Task: estimate the HSE06 ΔSCF on r2SCAN+rVV10 geometries result for a surface O atom (bonded to Si, and to Si of the adsorbate; 0.1 Å above the adsorbate-free surface's top heavy atom) beside the adsorbed product of the step O-SiHCl2* + O3 → O-SiCl2(OOOH)* (earlier: SiHCl3 binds at O-H and loses Cl as HCl) on α-cristobalite SiO2(101) with 4.9 single silanols per nm² (coverage 0.61 per nm²) (remark: its lab check passed, but had no case like this; the product may have lower forms).
Answer: core-level O 1s binding energy (from the vacuum level of the adsorbate-free surface, calibrated to one measured line) 538.32 eV and core-level O 1s binding-energy shift (relative to the substrate's own line) 0.37 eV

Task: estimate the r2SCAN ΔSCF on r2SCAN+rVV10 geometries result for a surface O atom (bonded to 3 Hf, and to Si of the adsorbate; 1.4 Å below the adsorbate-free surface's top heavy atom) beside intact adsorbed SiH3(NEt2) on hydroxylated monoclinic HfO2(-111) surface (2.3 terminal OH/nm², 2.3 bridging OH/nm²) (coverage = 0.76/nm2) (remark: its lab check passed, but had no case like this).
Answer: core-level O 1s binding energy (from the vacuum level of the adsorbate-free surface, calibrated to one measured line) 535.70 eV, core-level O 1s binding-energy shift (relative to the substrate's own line) 0.49 eV, initial-state part of the O 1s shift (relative to the substrate's own line) 0.16 eV and final-state (screening) part of the O 1s shift (relative to the substrate's own line) 0.33 eV